* the reaction Mo(HN(CH3)2)(N(CH3)2)3(NH2)* → Mo(N(CH3)2)3(NH2)* + HN(CH3)2* on Mo/N-terminated β-Mo2N(001): harmonic transition-state theory on optB88-vdW//rev-vdW-DF2 (remark: the same calculation in rev-vdW-DF2 missed its lab check on barriers; the barrier may be too low, as DFT didn't follow the whole path) log10(k<sub>f</sub>/s⁻¹) at 200 °C 7.5, log10(k<sub>f</sub>/s⁻¹) at 300 °C 8.8, log10(k<sub>f</sub>/s⁻¹) at 400 °C 9.7, common logarithm of the rate constant of the back reaction in s⁻¹ per site, at 300 °C and unit coverages -3.4
* CH<sub>2</sub>OH on Rh(211) with 5.6 preadsorbed Cl atoms per nm², 1.07 nm² cell: r²SCAN+rVV10//rev-vdW-DF2 (remark: the same calculation in rev-vdW-DF2 missed its lab check on clean surfaces; the slab's lower magnetic state isn't used) formation energy relative to CH<sub>4</sub>(g), H<sub>2</sub>O(g) and H<sub>2</sub>(g) 1.02 eV, coverage-induced change in adsorption energy from the clean surface (positive if weaker) 0.49 eV
* diamond cubic silicon, complex formed by oxygen in an interstitial position and fluorine in an interstitial position, net spin 1 μB at charge 0 and 0 μB at charge -1, in a metastable form at charge 0: DD-r²SCAN + one-dimensional multiphonon theory with HSE06 coupling (remark: one charge is never the lowest (negative U); from an extrapolated curve; near or past the s-wave limit, so it only shows fast capture; such values missed their lab check badly, and real capture can be far faster) direct multiphonon hole capture cross-section at 300 K, charge state -1 9e-13 cm²
* 4H-silicon carbide, complex formed by a silicon vacancy defect and scandium substituting for silicon, on the quasi-cubic site of Si and the quasi-cubic site of Si, net spin 2 μB at charge -1 and 3 μB at charge -2, in a metastable form at charge -2: DD-r²SCAN (remark: the same atoms are lower as another defect; the spin is unsure; a lower electronic state was found; the pair isn't bound at some charges; one vibration describes it poorly; such values missed their lab check) HR factor, q = -1, starting at the q = -2 geometry 6.7, effective phonon frequency ħΩ for charge state -1 in the -1/-2 configuration coordinate diagram 31 meV, HR factor, q = -2, starting at the q = -1 geometry 49, effective phonon frequency ħΩ for charge state -2 in the -1/-2 configuration coordinate diagram 39 meV
* a shorted capacitor of polar (Pca21) Hf0.5Zr0.5O2 (001) between W(110) electrodes, 8 cation planes thick, ordered alloy, bcc W strained to fit the film, abrupt single-domain model, polarization counted from cubic fluorite, with Ti in place of the metal of the electrode's first plane at its top interface: spin-polarized r²SCAN+rVV10 on geometries relaxed without spin (remark: not checked against measurements) energy difference between polarization states (up minus down) 0.90 J/m²
* bare amorphous InGaZnO<sub>4</sub>, recoil ejection of Zn from the surface, kick along the outward normal to the Zn atom, which has 3 Zn-O bonds to the surface and lies 1.55 Å below the highest atom, 1.16 nm² cell at 0 K, one trajectory after a recoil of 11.84 eV: r²SCAN molecular dynamics (remark: a learned potential made the glass) sphere-integrated magnetic moment on the Zn after 83.82 fs 0.28 Bohr magnetons, sphere-integrated magnetic moment on the Zn after 104.82 fs 0.22 Bohr magnetons, sphere-integrated magnetic moment on the Zn after 128.82 fs 0.15 Bohr magnetons
* the aqueous equilibrium [Ga(C2H3O2)2(H2O)4]⁺ + C2H3O2⁻ ⇌ [Ga(C2H3O2)3(H2O)3] + H2O, ligand, in any protonation state: acetate: PBE0-D3(BJ)/SMD//B3LYP-D4 with 12 explicit outer waters (remark: the same calculation in ωB97M-V/SMD missed its lab check; the method's mean absolute error on like measurements is 3.3 log units) log10 K<sub>assoc</sub> at T = 25 °C 3.4
* interstitial Ti in OSG (SiCOH) (a quarter of bridging linkages CH<sub>2</sub>), charge 0, mean over cells: r²SCAN (remark: not checked against measurements; the glass is a bond-switching model; charge or spin leaves the guest in some cells; a lower path may be missing) migration barrier over 10 Å from the lowest-energy site 2.54 eV